| Formula | Space group | Case | Theory | Remark | Result |
|---|---|---|---|---|---|
| zinc-blende GaP | F-43m | interstitial H, charge +1, atom: Ga with 1 H at 1.89 Å and 3 P at 2.30 Å, 1.9 Å from the defect | PBEsol ΔSCF on r²SCAN geometries | such values missed their lab check, which had only other elements | change in gallium 2p binding energy from its perfect-crystal value 0.86 eV |
| COS adsorbed on Si(100)-(2×1), with one Cl on each dimer atom | - | coverage 0.85 per nm², intact | r²SCAN+rVV10 | - | minimum non-bonding separation of adsorbate C from surface Cl 3.44 Å; largest Δd(S-C) on adsorption 0.001 Å; largest Δd(C-O) on adsorption -0.001 Å |
| Sr–I pair (neutral atoms, isolated) | - | lowest state found, impact parameter b = 0, vs. Ecm | scalar-relativistic LDA | not checked against measurements | distance of closest approach at 1 eV 2.161 Å; distance of closest approach at 3 eV 2.070 Å; distance of closest approach at 10 eV 1.872 Å; distance of closest approach at 30 eV 1.600 Å; distance of closest approach at 100 eV 1.256 Å; distance of closest approach at 300 eV 0.960 Å |
| O_i in an a-Al₂O₃ stack with TiN(001) electrodes on both sides | - | at a depth of 2.5 Å into the electrode from interface 1, 8.6×10¹³ cm⁻² | DFT (PBEsol) | one site in one model; the defect moves or rebonds away from this site | net Bader charge of the O atom -1.28 e |
| clean Rh(111) surface | - | Al atom (in AlCl2; bonded to 2 Cl, and to 3 Rh of the surface) of the adsorbed product of the step AlCl3 → AlCl2* + Cl*, adsorption density 1.01 nm⁻² | r²SCAN ΔSCF on r²SCAN+rVV10 geometries | its lab check passed, but had no case like this; its calibration, in a metal, may not carry over; the product may have lower forms | binding energy Eb of the aluminum 2p3/2 level with respect to the Fermi energy after calibration to one experimental line 73.02 eV |
| bare NiAl(110) | - | tetrakis(dimethylamido)hafnium adsorbed on a full inhibitor layer of aniline (bound by aniline → C6H6N* + ½ H2; 4.3 per nm²), less one molecule per cell,, 0.92 nm² cell, gas at 10 Pa | transition-state theory on optB88-vdW//r²SCAN+rVV10 | not checked against measurements; crowded by its periodic images; with estimated vibrations | log10 of the equilibrium fractional coverage of the molecular (non-dissociated) precursor state at 250 °C, ignoring its reactions -5.6 |
| tetragonal (P42/nmc) ZrO2 with uncompensated vacancies on 1.56% of the O sites | - | clamped to the polar phase's (001) plane at 0% biaxial strain, in its own lowest orientation, Zr32O63 cell | DFT (PBEsol) | not checked against measurements | shortest lattice parameter of the pseudocubic cell 5.051 Å; intermediate-length cell edge in the pseudocubic setting 5.060 Å; longest edge of the pseudocubic cell 5.255 Å |
| antipolar Pbca phase of ZrO₂ with 6.25% Ce substitution on the cation sublattice | - | film constrained in plane to the (001) net of the polar phase, biaxially strained by -1%, own lowest-energy orientation, alloy modeled by one Zr₃₀Ce₂O₆₄ SQS | DFT (PBEsol) | not checked against measurements | calculated band gap (counting any defect levels) 2.26 eV |
| β-Ga2O3 | C2/m | Zn on Ga's site, charge 0, spin 1/2, on the Ga site with 4 O at a mean 1.84 Å, about Cs symmetry, nucleus: Ga with 6 O at 1.92 to 2.08 Å, 2.05 Å from the atom with the most spin, mean of 2 alike | HSE06 hybrid DFT | the isotropic part lacks core polarization | ⁶⁹Ga principal hyperfine coupling constant (smallest in magnitude) -50.2 MHz; gallium-69 hyperfine parameter along the principal axis of second-strongest coupling -51.1 MHz; largest-magnitude principal value of the ⁶⁹Ga hyperfine tensor -52.5 MHz |
| dissociative electron ionisation of an isolated CoHF₂ molecule into CoHF⁺, atomic fluorine and 2 outgoing electrons | - | - | CCSD(T)//ωB97X-D3(BJ) | not checked against measurements; spin-contaminated | 0 K thermochemical limit for the reaction 14.19 eV |
| gaseous Nb(NMe2)4 | - | name: tetrakis(dimethylamido)niobium | binary-encounter-Bethe (BEB) theory on Hartree-Fock orbitals with an ωB97M-V threshold | not checked against measurements; Hartree-Fock's electronic state may differ from DFT's | total electron ionization (EI) cross-section maximum 37.8 Å²; electron energy E_max at peak ionization cross section 74 eV |
| (2×2)-O/Ru(0001) (0.25 ML, hcp hollow) | - | C atom (bonded to 3 H and N; C-N 1.45 Å; one of 2 alike) of intact adsorbed SiMe2(NMe2)2, adsorption density 0.99 nm⁻² | RPBE ΔSCF on r²SCAN+rVV10 geometries | its lab check passed, but had no case like this; the hole is probably overscreened in this small cell | binding energy Eb of the carbon 1s level with respect to the Fermi energy after calibration to one experimental line 285.67 eV |
| melt-quenched amorphous InGaZnO₄ (quench rate 3 K/ps) | - | O atom (bonded to 2 Ga and 1 Zn; 3.31 Å from the defect) at an O vacancy (charge 0; the missing O was bonded to 1 In, 1 Ga and 2 Zn; nearest metals Ga at 1.7 Å, Zn at 1.7 Å, In at 2.6 Å, Zn at 2.8 Å and Ga at 3.7 Å) | LAK on r²SCAN geometries | such values missed their lab check; a learned potential made the glass | ¹⁷O NMR quadrupolar coupling parameter C_Q 5.64 MHz |
| RhSi | Pnma, #62 | (111) surface, outer planes as cut: Si/Rh/Rh/Si at depths of 0.0/0.8/1.1/1.9 Å, axes: 5.6 × 3.1 × 6.4 Å | RPBE//rev-vdW-DF2 | not checked against measurements; the surface reconstructs far from this termination | E_vac − EF 4.64 eV |
| MnP-type NiSi | Pnma | Cr migration by the vacancy mechanism, path: the lowest for long-range travel along one line, on Ni's site, paired with a vacancy of Ni | RPBE | a rival form or path lies close; not checked against measurements | lowest principal value of the elastic dipole difference, saddle point minus orientation-averaged ground state (positive = expansive) -5.6 eV; intermediate principal component of the activation elastic dipole, saddle point minus orientation-averaged ground state (positive if it expands the crystal) -0.1 eV; max. principal value of the migration dipole tensor, transition state minus orientational average of the ground state (> 0 for expansion) 15.6 eV |
| W(CO)6 adsorbed on Si0.5Ge0.5(100), with OH on each dimer's Si and H on its Ge, on alternate sides of the row | - | coverage 0.82 per nm², intact | HSE06-D3//r²SCAN+rVV10 | not checked against measurements; one random arrangement of the alloy | binding energy to the surface (negative if bound) -0.72 eV |